Calculated properties

| Compound | Space group | Theory | Remark | Site magnetic moment (max.) [Bohr magnetons] | Saturation magnetization [T] | Magnetic energy difference ΔE = E_other − E_FM (lowest-energy other order) [meV per magnetic atom] |
|---|---|---|---|---|---|---|
| CaMg14CrO16 | Pmmm | hybrid DFT (HSE06) | the magnetic order is undecided | 3.07 | 0.15 | 0.0 |